First-principles data

compound; space group; system; theory; remark; result
aluminum arsenide; -; conduction electrons; HSE06 with spin–orbit coupling; -; "maximum power factor divided by relaxation time at 300 K 8.3 ×10¹⁰ W/(m K² s); maximum power factor divided by relaxation time at 600 K 23 ×10¹⁰ W/(m K² s); maximum power factor divided by relaxation time at 900 K 46 ×10¹⁰ W/(m K² s)"
bismuth metaphosphate; C222_1, no. 20; conduction electrons; r2SCAN with spin–orbit coupling; -; "maximum power factor divided by relaxation time at 300 K 11 ×10¹⁰ W/(m K² s); maximum power factor divided by relaxation time at 600 K 21 ×10¹⁰ W/(m K² s); maximum power factor divided by relaxation time at 900 K 24 ×10¹⁰ W/(m K² s)"
SrZrWO6; P-31c, no. 163; positive charge carriers (holes); HSE06 with spin–orbit coupling; -; "maximum power factor divided by relaxation time at 300 K 14 ×10¹⁰ W/(m K² s); maximum power factor divided by relaxation time at 600 K 18 ×10¹⁰ W/(m K² s); maximum power factor divided by relaxation time at 900 K 18 ×10¹⁰ W/(m K² s)"
HgCdO2; R-3m, no. 166; conduction electrons; r2SCAN with spin–orbit coupling; The undoped crystal's own electrons and holes change the coefficient by 10 μV/K or more up to 10¹⁸ per cm³ at 900 K, and the second set's often at heavier doping and lower temperature too. Those values hang on the gap, and on giving electrons and holes the same relaxation time. r2SCAN usually makes a gap too narrow. HSE06 gives these bands a gap of 1.96 eV; "maximum power factor divided by relaxation time at 300 K 2.6 ×10¹⁰ W/(m K² s); maximum power factor divided by relaxation time at 600 K 7.2 ×10¹⁰ W/(m K² s); maximum power factor divided by relaxation time at 900 K 13 ×10¹⁰ W/(m K² s)"
La5GaTe8; I-4, no. 82; conduction electrons; HSE06 with spin–orbit coupling; -; largest ratio of power factor to scattering time at 300 K with a thermopower of at least 100 μV/K in magnitude 2.6 ×10¹⁰ W/(m K² s)
delta-Sb2Te; -; conduction electrons; r2SCAN with spin–orbit coupling; The undoped crystal's own electrons and holes change the coefficient by 10 μV/K or more up to 10¹⁹ per cm³ at 300 K, up to 10²⁰ at 600 K and up to 10²⁰ at 900 K, and the second set's often at heavier doping and lower temperature too. Those values, of which some even have their sign reversed, hang on the gap, and on giving electrons and holes the same relaxation time. r2SCAN usually makes a gap too narrow; "maximum power factor divided by relaxation time at 300 K 38 ×10¹⁰ W/(m K² s); maximum power factor divided by relaxation time at 600 K 75 ×10¹⁰ W/(m K² s); maximum power factor divided by relaxation time at 900 K 97 ×10¹⁰ W/(m K² s)"
Sr2Sb2O2Se3; C2/m, no. 12; conduction electrons; r2SCAN with spin–orbit coupling; The undoped crystal's own electrons and holes change the coefficient by 10 μV/K or more up to 10¹⁸ per cm³ at 900 K, and the second set's often at heavier doping and lower temperature too. Those values hang on the gap, and on giving electrons and holes the same relaxation time. r2SCAN usually makes a gap too narrow. HSE06 gives these bands a gap of 1.12 eV; "maximum power factor divided by relaxation time at 300 K 13 ×10¹⁰ W/(m K² s); maximum power factor divided by relaxation time at 600 K 36 ×10¹⁰ W/(m K² s); maximum power factor divided by relaxation time at 900 K 59 ×10¹⁰ W/(m K² s)"
ErAgSi; P-62m, no. 189; positive charge carriers (holes); r2SCAN with spin–orbit coupling; The undoped crystal's own electrons and holes change the coefficient by 10 μV/K or more up to 10²¹ per cm³ at 300 K, up to 10²¹ at 600 K and up to 10²¹ at 900 K, and the second set's often at heavier doping and lower temperature too. Those values, of which some even have their sign reversed, hang on the overlap, and on giving electrons and holes the same relaxation time. r2SCAN can close a real gap. In the DFT code and without spin-orbit coupling, HSE06 gives these bands no gap; "maximum power factor divided by relaxation time at 300 K 4.3 ×10¹⁰ W/(m K² s); maximum power factor divided by relaxation time at 600 K 9.8 ×10¹⁰ W/(m K² s); maximum power factor divided by relaxation time at 900 K 14 ×10¹⁰ W/(m K² s)"